According to DFT (r2SCAN), PtTe5 (P-3m1) has an E_f of -0.15 eV atom⁻¹. According to DFT (r2SCAN), Pd4InAs3 (Imm2) has an E_f of -0.39 eV atom⁻¹. At the DFT (r2SCAN) level, orthorhombic dimanganese boride shows an E_f of -0.28 eV atom⁻¹. Measurements on Mn2B (tetragonal, I4/mcm) find a formation enthalpy of -91.6 kJ/mol (298 K). According to DFT (r2SCAN), HfZr3C4 (Pm-3m) has an E_f of -1.02 eV atom⁻¹. According to DFT (r2SCAN), Hf3BN2 (Immm) has an E_f of -1.57 eV atom⁻¹. According to r2SCAN+rVV10, NaCl-type barium polonide has an E_f of -1.86 eV atom⁻¹. According to DFT (r2SCAN), arsenopyrite-type RuSbTe (P21/c) has an E_f of -0.36 eV atom⁻¹. At the DFT (r2SCAN) level, Rb2AgAs (Cmcm) shows an E_f of -0.47 eV atom⁻¹. At the hybrid DFT (HSE06) level, alpha-Ga2O3 (R-3c) shows an E_f of -1.93 eV atom⁻¹. Measurements on Ga2O3 (C2/m) find a formation enthalpy of -1080 kJ/mol (298 K). At the r2SCAN+U level, spinel zinc ferrite shows an E_f of -1.71 eV atom⁻¹. Experimentally, it has a formation enthalpy of -279.8 kcal/mol (298 K). According to r2SCAN+rVV10, RbPb2F5 (Immm) has an E_f of -2.64 eV atom⁻¹. According to r2SCAN+rVV10, MgInF5 (C2/c) has an E_f of -3.26 eV atom⁻¹. At the r2SCAN+U level, MgFeCr4O8 (F-43m) shows an E_f of -2.39 eV atom⁻¹. At the r2SCAN+U level, SCGO (SrGa3Cr9O19) shows an E_f of -2.41 eV atom⁻¹. At the r2SCAN+U level, Ba2CeMnO5 (P21/c) shows an E_f of -3.01 eV atom⁻¹. According to DFT (r2SCAN), ScCu2Al (Fm-3m) has an E_f of -0.43 eV atom⁻¹.